ZrSi2O6 (space group C222, #21), -1% [100] uniaxial strain by DFT (PBE) → unit cell dimension a 5.159 Å, b-axis length 9.990 Å, lattice parameter c 6.074 Å, density 2.582 g/cm³, mean nearest-neighbour (NN) spacing 1.665 Å, shortest O–neighbor distance in the first coordination shell 1.624 Å
MgZn2Te3 (space group Cm, #8), +3% [100] uniaxial strain by DFT (PBEsol) → strain energy per atom 4.072 meV/atom, σ_uniaxial (tensile > 0) 1.476 GPa
Cu2InAlO4 (space group C2/m, #12), +0.8% [010] uniaxial strain by DFT (PBEsol) → calculated direct gap E_g,dir 1.242 eV
scandium nitride (ScN) (space group Fm-3m, #225), in the TiN lattice by r2SCAN meta-GGA → density of electronic states g(E) within roughly 0.2 eV on either side of the Fermi level 0.018 states/eV per atom